PBEsol gives Yb-doped zinc-blende AlN (8.33% of cations replaced) (stress-free, one quasi-random Al44Yb4N48 cell) (remark: not checked against measurements) a unit-cell edge length a of 4.439 Å.

r2SCAN+rVV10//PBE0-D3(BJ) gives the gas-phase reaction Al(N(CH3)2)(CH3)2 → AlH(CH3)2 + CH3NCH2 (remark: the same calculation in ωB97M-V missed its lab check on main-group barriers; the saddle lies below the separated products) an enthalpy barrier at 298 K for one step of 146.1 kJ mol⁻¹.